Simulation summary

h-boron nitride (space group P6₃/mmc), nearest-neighbor V_N–C_B pair, at the measured lattice, charge -1, spin 1/2, about C1 symmetry, nucleus: B with 2 N at 1.41 to 1.45 Å and 1 C at 1.55 Å, 1.55 Å from the atom with the most spin
functional: r2SCAN on HSE06 geometries
remark: this charge is never the stable one; in a test radical the isotropic part was over 25% off the all-electron value
¹¹B Fermi contact term A_iso: -18.0 MHz
¹¹B anisotropic hyperfine constant b (A∥ = a + 2b): 3.11 MHz